Crystal  Space group  System  Method  Result  experiment
W3TeSe5  Cmc21  -  r²SCAN+rVV10  density 9.16 g/cc; E_compound − E_competing phases 15 meV atom⁻¹; cohesive energy of the solid 5.07 eV atom⁻¹  -
monoclinic Sc₃Cs₂O₂N₂  No. 11  -  r2SCAN  density 2.72 g/cc; E_compound − E_competing phases 30 meV atom⁻¹; cohesive energy of the solid 5.43 eV atom⁻¹; total density of states (TDOS) at E_F 0.20 per eV per atom  -
hexagonal Ga₃CdAs₃Te  No. 186  -  r2SCAN  density 5.44 g/cc; E_compound − E_competing phases 85 meV atom⁻¹; cohesive energy of the solid 2.96 eV atom⁻¹  -
ThV2Si2N  P4/mmm  -  r2SCAN  density 7.52 g/cc; E_compound − E_competing phases 12 meV atom⁻¹; cohesive energy of the solid 5.87 eV atom⁻¹; total density of states (TDOS) at E_F 0.48 per eV per atom  -
Sc3TiC2  Pmma  -  r2SCAN  density 3.47 g/cc; E_compound − E_competing phases 50 meV atom⁻¹; cohesive energy of the solid 5.92 eV atom⁻¹; total density of states (TDOS) at E_F 0.49 per eV per atom  -
monoclinic Ti₃₁S₃₂  No. 8  -  r2SCAN  density 4.41 g/cc; E_compound − E_competing phases 17 meV atom⁻¹; cohesive energy of the solid 5.44 eV atom⁻¹; total density of states (TDOS) at E_F 0.15 per eV per atom  -
orthorhombic VCu₂RbS₄  No. 40  -  r2SCAN  density 3.54 g/cc; E_compound − E_competing phases -19 meV atom⁻¹; cohesive energy of the solid 4.10 eV atom⁻¹  -
tetragonal Sn₂K₂O₃  No. 134  -  r2SCAN  density 4.05 g/cc; E_compound − E_competing phases -50 meV atom⁻¹; cohesive energy of the solid 3.96 eV atom⁻¹  Sn2K2O3 (rhombohedral, R-3m): density 3.98 g/cm³
ScIn3P4  P63mc  -  r²SCAN+rVV10  density 4.14 g/cc; E_compound − E_competing phases 167 meV atom⁻¹; cohesive energy of the solid 3.82 eV atom⁻¹  -
trigonal Cu₆NiCo₈  No. 164  -  r2SCAN  density 9.16 g/cc; E_compound − E_competing phases 33 meV atom⁻¹; cohesive energy of the solid 4.36 eV atom⁻¹; total density of states (TDOS) at E_F 0.58 per eV per atom  -
C14 Cr₂Ti  No. 194  nonmagnetic calculation  r2SCAN  density 6.34 g/cc; cohesive energy of the solid 3.77 eV atom⁻¹; total density of states (TDOS) at E_F 0.535 per eV per atom  -
monoclinic Hf₂BiCsS₆  No. 12  -  r²SCAN+rVV10  density 4.73 g/cc; E_compound − E_competing phases 26 meV atom⁻¹; cohesive energy of the solid 4.96 eV atom⁻¹  -
cubic Nb₄Al₄Sr₇KO₂₄  No. 215  -  r2SCAN  density 5.32 g/cc; cohesive energy of the solid 6.22 eV atom⁻¹; total density of states (TDOS) at E_F 0.307 per eV per atom  -
monoclinic PtPd₁₄MnS₁₆  No. 5  -  r2SCAN  density 6.68 g/cc; cohesive energy of the solid 4.04 eV atom⁻¹; total density of states (TDOS) at E_F 0.08 per eV per atom  -
tetragonal ZnLaSbO  No. 129  -  r²SCAN+rVV10  density 6.73 g/cc; E_compound − E_competing phases -76 meV atom⁻¹; cohesive energy of the solid 4.85 eV atom⁻¹  -
monoclinic SnLa₃LiTe₃  No. 11  -  r2SCAN  density 5.65 g/cc; E_compound − E_competing phases 37 meV atom⁻¹; cohesive energy of the solid 4.44 eV atom⁻¹; total density of states (TDOS) at E_F 0.03 per eV per atom  -